Task: estimate the r2SCAN meta-GGA result for Ag3Au4In (I4/mmm).
Answer: minimum silver–gold bond distance d_min 2.89 Å and minimum gold–indium bond distance d_min 2.94 Å

Q: What does r²SCAN+rVV10 give for KTlSr2Br6 (R3)?
A: The minimum strontium–bromine bond distance d_min is 3.00 Å, the minimum potassium–bromine bond distance d_min is 3.24 Å and the minimum thallium–bromine bond distance d_min is 3.29 Å.